{"formula": "HgOH₂Cl₂", "sg": "P2₁", "xc": "a learned potential, harmonic, on a structure that the potential relaxed and DFT didn't", "lowest Γ-point optical phonon frequency from a machine-learned potential (negative if imaginary) [cm-1]": 28, "highest zone-centre mode wavenumber from an ML force field neglecting LO/TO splitting [cm-1]": 3760, "lowest vibrational wavenumber among modes that double the unit cell (machine-learned force field, negative when imaginary) [cm-1]": 11, "wavenumber of the largest imaginary mode from a machine-learned force field (written as negative, 0 if absent) [cm-1]": 0, "maximum phonon frequency (machine-learning potential) [cm-1]": 3764, "average phonon frequency from a machine-learning interatomic potential [cm-1]": 689}
{"formula": "scandium boride (Sc₃B₄)", "sg": "Immm", "xc": "r²SCAN", "crystal density [g/cm^3]": 3.53, "energy of cohesion [eV/atom]": 5.96}